Calculated properties

A C atom (in a molecule with no bond to the surface; bonded to H, N and 2 C; one of 2 alike) of intact adsorbed SiH3(NiPr2) on OH-terminated amorphous SiO2 (4.1 OH nm⁻²) (coverage 0.69 per nm²) was studied in PBEsol ΔSCF on r²SCAN+rVV10 geometries (remark: not checked against measurements; one small patch, and a learned potential made the glass; the surface is metastable, as it has a lower form; at best metastable, as a reacted form is lower), where its core-level C 1s binding-energy shift (relative to C bonded to H, N and 2 C in gaseous SiH3(NiPr2)) equals 0.12 eV.